DFT results

## SiH₃(ads) on (Co,Si)-terminated CoSi(100) (Si precoverage = 13.7 atoms/nm²), lateral cell area: 1.17 nm²
rev-vdW-DF2 results
shortest bond from adsorbate Si to surface Si: 2.35 Å
Si-H bond length within the adsorbate: 1.49 Å

## Ni on W's site beside a vacancy of S in free-standing monolayer 2H-WS2
rev-vdW-DF2 results
remark: not checked against measurements
binding energy (positive if they attract) (between neutral defects): 1.66 eV

## Ag adatom on freestanding monolayer 1T-HfS₂
rev-vdW-DF2 results
remark: depends on the cell's size; not checked against measurements
binding energy of the free neutral atom to the sheet (positive if bound): 1.31 eV

## bare AlN(10-10), ordered monolayer of the amine C18H39N (R-NH2 → RNH2*, R = octadecyl), 4.32 molecules per nm², 2 per cell
rev-vdW-DF2 results
remark: this kind of calculation missed its lab check; such changes were mostly too negative; protons moved, so the layer isn't quite the equation's product
change in work function on coating (the step in the vacuum level, with no band bending): -0.51 eV